Calculated properties

r²SCAN shifted to the HSE06 gap run on Rb2Zn2Si8O19 (No. 5) finished: direct-transition absorption onset at α = 1 × 10⁴ cm⁻¹ = 6.48 eV, calculated E_onset − Eg = 0.26 eV, direct-transition absorption onset at α = 10 × 10⁴ cm⁻¹ = 8.36 eV, α at 589 nm (direct transitions only) = 0.00 per μm, ideal solar cell efficiency η (thickness L = 0.5 μm, direct absorption) = 0.0 %
DFT-r2SCAN run on Ti3Nb3Ge4 (No. 38) finished: real part of the dielectric function at 633 nm = 4.0, imaginary part of the dielectric constant at a wavelength of 633 nm = 19
r²SCAN+rVV10 run on SrCaAg2Cl6 (R3) finished: formation energy from the elements = -1.95 eV per atom
r²SCAN+U shifted to the HSE06 gap run on Sr3FeNb2O9 (No. 2) finished: calculated E_onset − Eg = 0.41 eV, direct-transition absorption onset at α = 10 × 10⁴ cm⁻¹ = 4.37 eV, α at 589 nm (direct transitions only) = 2.1 per μm, ideal solar cell efficiency η (thickness L = 0.5 μm, direct absorption) = 18.3 %